First-principles data

* O vacancy (V_O) in an MIM stack of amorphous ZrO₂ with TiN(001) electrodes, 5.2 more O atoms/nm², 1.9 Å from the electrode's outer plane at interface 1, at a site bonded to 1 Ti + 2 Zr, 8.6×10¹³ per cm²: HSE06 (remark: one site in one model; only metastable here) electrons donated by the defect to the electrode (Bader) 0.84
* Al on Hf's site in a stack of monoclinic HfO2(001) between TiN(111) electrodes, 3.1 Å from the electrode's outer plane at interface 1, in the monoclinic HfO2, at a site bonded to 6 O, 6.3×10¹³ per cm²: GGA-PBEsol (remark: one site in one model) electrons donated by the defect to the electrode (Bader) -0.19, Bader charge on Al 2.53 e
* interstitial O in a stack of amorphous ZrO2 between Pt(111) electrodes, 1.1 Å from the electrode's outer plane at interface 1, 9.9×10¹³ per cm²: HSE06 (remark: one site in one model; run without spin) electrons donated by the defect to the electrode (Bader) -0.98, Bader charge on O -1.02 e
* H_i in an amorphous-Al₂O₃ stack bounded by W(110) electrodes, with 6.2 more O atoms per nm², 1.2 Å from the electrode's outer plane at interface 1, 8.8×10¹³ per cm²: r²SCAN (remark: one site in one model) electrons donated by the defect to the electrode (Bader) -0.42, d_min of the H atom (bond to W) 1.86 Å, Bader charge on H -0.46 e
* F_i in an Pt(111)/a-HfO₂/Pt(111) stack, 1.9 Å from the electrode's outer plane at interface 1, 9.9×10¹³ per cm²: LAK (remark: one site in one model; only metastable here; run without spin) electrons donated by the defect to the electrode (Bader) -0.52, Bader charge on F -0.80 e
* C-for-O substitution in the TiN(001)/a-Al₂O₃/TiN(001) stack (excess O: 5.2 nm⁻²), 2.0 Å from the electrode's outer plane at interface 1, at a site bonded to 2 Al + 1 Ti, 8.6×10¹³ per cm²: GGA-PBEsol (remark: one site in one model) electrons donated by the defect to the electrode (Bader) -0.21, Bader charge on C -1.64 e
* N-for-O substitution in the TaN(001)/a-Al₂O₃/TaN(001) stack (excess O: 4.8 nm⁻²), 2.1 Å from the electrode's outer plane at interface 1, at a site bonded to 2 Al + 1 Ta, 8.0×10¹³ per cm²: GGA-PBEsol (remark: one site in one model) electrons donated by the defect to the electrode (Bader) -0.19, Bader charge on N -1.63 e
* interstitial F in a stack of amorphous SiO2 between Ru(0001) electrodes with 1.1 more O per nm², 1.7 Å from the electrode's outer plane at interface 1, 10.5×10¹³ per cm²: HSE06 (remark: one site in one model; run without spin) electrons donated by the defect to the electrode (Bader) -0.66, Bader charge on F -0.69 e
* interstitial H in a stack of monoclinic HfO2(001) between TaN(001) electrodes, 1.8 Å from the electrode's outer plane at interface 1, 7.5×10¹³ per cm²: HSE06 (remark: one site in one model) electrons donated by the defect to the electrode (Bader) -0.16, Bader charge on H -0.62 e
* O_i in an Ru(0001)/a-HfO₂/Ru(0001) stack, 2.2 Å from the electrode's outer plane at interface 1, 10.5×10¹³ per cm²: GGA-PBEsol (remark: one site in one model) electrons donated by the defect to the electrode (Bader) -0.87, Bader charge on O -1.24 e
* C on O's site in a stack of orthorhombic Hf0.5Zr0.5O2 between TiN(111) electrodes with 5.6 more O per nm², 6.7 Å from the electrode's outer plane at interface 1, in the orthorhombic Hf0.5Zr0.5O2, at a site bonded to 2 Hf + 1 Zr, 6.3×10¹³ per cm²: LAK (remark: one site in one model) electrons donated by the defect to the electrode (Bader) -0.81, Bader charge on C -1.88 e
* N on O's site in a stack of monoclinic HfO₂(010) between W(110) electrodes, 1.5 Å from the electrode's outer plane at interface 1, at a site bonded to 1 Hf + 2 W, 9.4×10¹³ per cm²: LAK (remark: one site in one model; the defect moves or rebonds away from this site) electrons donated by the defect to the electrode (Bader) -0.41, Bader charge on N -1.76 e
* interstitial O in a stack of monoclinic HfO2(010) between Mo(110) electrodes, 1.5 Å from the electrode's outer plane at interface 1, 9.4×10¹³ per cm²: HSE06 (remark: one site in one model) electrons donated by the defect to the electrode (Bader) -0.98, Bader charge on O -1.37 e
* O-site Cl in an o-phase Hf₀.₅Zr₀.₅O₂ capacitor with W(001) top and bottom electrodes, 2.3 Å from the electrode's outer plane at interface 1, at a site bonded to 2 Hf + 1 W, 7.5×10¹³ per cm²: LAK (remark: one site in one model) electrons donated by the defect to the electrode (Bader) 0.34, Bader charge on Cl -0.80 e
* interstitial N in a stack of amorphous HfO2 and amorphous SiO2 between TiN(001) electrodes with 1.7 more O per nm², 2.1 Å from the electrode's outer plane at interface 1 (with the amorphous HfO2), 8.6×10¹³ per cm²: r²SCAN (remark: one site in one model; the defect moves or rebonds away from this site) electrons donated by the defect to the electrode (Bader) -1.29, d_min of the N atom (bond to Ti) 1.88 Å, Bader charge on N -1.62 e
* V_O in the a-SiO₂/Mo(110) stack (two Mo(110) electrodes, O excess of 1.8 nm⁻²), 1.7 Å from the electrode's outer plane at interface 1, at a site bonded to 2 Mo + 1 Si, 8.9×10¹³ per cm²: HSE06 (remark: one site in one model; only metastable here) electrons donated by the defect to the electrode (Bader) 0.37